Simulation summary

Crystal & Case & Theory & Remark & ¹⁷O hyperfine coupling (A$_{xx}$ + A$_{yy}$ + A$_{zz}$)/3 [MHz] & A$_{dip}$(¹⁷O) (A∥ = A$_{iso}$ + 2A_dip) [MHz] & e²qQ/h for ¹⁷O [MHz] & Voronoi atomic spin population ρ [electrons] \\
\hline
monoclinic HfO$_{2}$ & nitrogen incorporated on the oxygen sublattice adjacent to titanium incorporated on the hafnium sublattice, charge 0, spin 1/2, on the O site with 3 Hf at a mean 2.08 Å, about C1 symmetry, nucleus: O with 3 Hf at 2.04 to 2.14 Å, 2.8 Å from the atom with the most spin & PBEsol on HSE06 geometries & this charge is never the stable one & -4.84 & -5.52 & -0.48 & 0.035 \\
sapphire (Al$_{2}$O$_{3}$) & silicon incorporated on the aluminum sublattice adjacent to zirconium incorporated on the aluminum sublattice, charge -1, spin 1/2, about C1 symmetry, nucleus: O with 1 Si at 1.75 Å and 3 Al at 1.87 to 2.13 Å, 3.58 Å from the atom with the most spin & DD-PBE0 on HSE06 geometries & this charge is never the stable one & -8.01 & -0.98 & 2.84 & 0.007 \\